First-principles data

crystal; space group; system; functional; remark; calculated band-gap energy [eV]
AlB4N5; I-4m2, tetragonal; -1% uniaxial strain along [110]; HSE06 hybrid DFT; -; 4.53
Hf2N3Y; P-3m1, trigonal; +2% uniaxial strain along [0001], other dimensions held; HSE06 hybrid DFT; -; 0.00
B3V2; Cmcm, orthorhombic; +2% biaxial strain in the (001) plane, other dimensions held; r2SCAN+D3(BJ); -; 0.00
Sn2Bi2Te4S; Cm; -; r2SCAN meta-GGA; -; 0.00
Pb3SnSe4; C2/m; -; HSE06 hybrid DFT; -; 0.55
VSb2 (vanadium diantimonide); I4/mcm, tetragonal; on the lattice of FeSb2; HSEsol; -; 0.00
Sc2O2S; P-3m1; -4.5% uniaxial strain along [0001], other dimensions held; GW (G₀W₀@PBEsol); -; 4.18
CdMn2O6Ti; R3, rhombohedral; on the lattice of CdMn2SnO6; evGW@r2SCAN; -; 3.14
FeTeSe; Pmn21; -; WC; doubtful: the gap is so narrow that the bands may be crossed or inverted; 0.14
thortveitite-type YPS; -; +1.5% biaxial strain in the (100) plane, other dimensions held; vdW-DF3-opt2; -; 4.63
SrCa2F6; P-31m; -; r2SCAN+D3(BJ); -; 7.48
Mg2BiAsO6; Cmcm; -; DD-PBE0; -; 5.89